Simulation summary

Calculations on Ba4Ru4AsP3 in I4mm with HSE yield a calculated E_g of 0.00 eV. With r²SCAN, we obtain for a neutral missing Ga atom (VGa) in monoclinic SnGaY₂Ge in P2₁/m (periodic cell with 30 atoms) an average DOS within approximately ±0.4 eV of the Fermi level of 0.479 states/eV per atom. With r²SCAN, we obtain for tetragonal NaPoSe₂ in I4₁/amd a volume of 27.1 A^3/atom. Calculations on a (010)-oriented surface of orthorhombic Al₅Pd₂Ba in Immm (film thickness 18.3 Å) with PET-MAD-S 1.6 (machine-learned potential) yield a surface energy γ of 1.22 J/m2. Calculations on tetragonal Al₂La₃ in P4/mbm with r²SCAN yield an average DOS within approximately ±0.4 eV of the Fermi level of 1.128 states/eV per atom. With r²SCAN, we obtain for monoclinic MoZr₂SnS₈ in C2/m an a-axis length of 12.16 Å, a lattice parameter b of 7.336 Å and a lattice constant c of 7.370 Å. With r²SCAN, we obtain for a Hf substitutional on Ti (HfTi) (site 1 of 2) in orthorhombic Ti₃ZrN₄ in Pmmm (1 out of 12) an a-axis length of 3.079 Å, a lattice parameter b of 4.370 Å, a lattice constant c of 6.167 Å, an average of the 6 shortest interatomic distances from the doping site of 2.199 Å and a change in average atomic volume of 1.294 %. With GGA-PBEsol, we obtain for a (111)-oriented surface of cubic Tl₃Ho in Pm3̄m (film thickness 8.1 Å) an average DOS within approximately ±0.2 eV of the Fermi level of 2.176 states/eV per atom and a highest spin magnetic moment among all atomic sites of 3.502 Bohr magnetons.